- ferroelectric orthorhombic hafnium(IV) oxide, point defect B_O, on the 4a site, fractional coordinates 0.13, 0.43, 0.36: r2SCAN with HSE06 band edges (remark: further charges may be stable) transition level above valence band (+3/+2) 3.61 eV, transition level below conduction band (+3/+2) 2.47 eV, transition level above valence band (+2/+1) 3.85 eV, transition level below conduction band (+2/+1) 2.23 eV, transition level above valence band (+1/0) 3.92 eV, transition level below conduction band (+1/0) 2.17 eV
- zirconium(IV) fluoride (P21/c), point defect Cl_F, 4e (0.14, 0.66, 0.52): hybrid DFT (HSE06) (remark: further charges may be stable) transition level above valence band (+4/+2) 0.82 eV, transition level below conduction band (+4/+2) 7.02 eV, transition level above valence band (+2/0) 2.29 eV, transition level below conduction band (+2/0) 5.55 eV
- rocksaline MoMgN2, point defect N_Mo: hybrid DFT (HSE06) transition level above valence band (0/-1) 0.06 eV, transition level below conduction band (0/-1) 1.18 eV, transition level above valence band (-1/-2) 0.90 eV, transition level below conduction band (-1/-2) 0.34 eV
- Mg2Si2As3P (C2), point defect Va_Mg: hybrid DFT (HSE06) (remark: further charges may be stable) transition level above valence band (-1/-2) 0.83 eV, transition level below conduction band (-1/-2) 1.01 eV
- α-zinc metaphosphate (C2/c), point defect Zn_i: r2SCAN with HSE06 band edges (remark: further charges may be stable) transition level above valence band (+2/+1) 5.06 eV, transition level below conduction band (+2/+1) 2.02 eV, transition level above valence band (+1/0) 5.23 eV, transition level below conduction band (+1/0) 1.85 eV
- SnPt2Ti2Si (Pm), point defect B_Si, on the 1a site, fractional coordinates 0.25, 0, 0.24: DD-RSH-CAM transition level above valence band (+1/0) 0.03 eV, transition level below conduction band (+1/0) 1.19 eV, transition level above valence band (0/-1) 0.07 eV, transition level below conduction band (0/-1) 1.15 eV
- Ruddlesden-Popper distrontium titanate, point defect H_i: r2SCAN with HSE06 band edges (remark: further charges may be stable) transition level above valence band (+1/-1) 3.42 eV, transition level below conduction band (+1/-1) 0.10 eV
- Sb2O3 (Pccn), F on O's site, site 4c at 0.25 0.25 0.52: r2SCAN with HSE06 band edges transition level above valence band (+1/-1) 2.55 eV, transition level below conduction band (+1/-1) 0.65 eV
- MgCa2As2 (Cmc21), point defect Nd_Ca, on the 4a site, fractional coordinates 0, 0.2, 0.34: r2SCAN+rVV10 with HSE06 band edges (remark: 4f levels left out) transition level above valence band (+1/0) 1.86 eV, transition level below conduction band (+1/0) 0.04 eV
- 4H-SiC (P63mc), As on Si's site next to vanadium (V, which isn't a vacancy) on Si's site: DFT (r2SCAN) transition level above valence band (+2/+1) 0.49 eV, transition level above valence band (+1/0) 1.34 eV
- stannite ZnCu2SiTe4, point defect Va_Cu: hybrid DFT (HSE06) transition level above valence band (0/-1) 0.04 eV, transition level below conduction band (0/-1) 1.10 eV
- Hf3Y4O12 (P-1), point defect Mg_Y, Wyckoff 2i, at 0.11 0.13 0.4 in direct coordinates: r2SCAN with HSE06 band edges transition level above valence band (0/-1) 1.31 eV, transition level below conduction band (0/-1) 4.81 eV